| Formula | Case | Functional | Remark | Electron-impact TICS at 10 eV [Å²] | Electron-impact TICS at 12 eV [Å²] | Electron-impact TICS at 15 eV [Å²] | Electron-impact TICS at 20 eV [Å²] | Electron-impact TICS at 30 eV [Å²] | Electron-impact TICS at 50 eV [Å²] |
|---|---|---|---|---|---|---|---|---|---|
| gaseous H2NCH2CH2NH2 | name: ethylenediamine | binary-encounter-Bethe (BEB) theory on G0W0 levels//ωB97X-D3(BJ) | not checked against measurements | 0.0879 | 0.575 | 1.61 | 3.94 | 7.57 | 10.7 |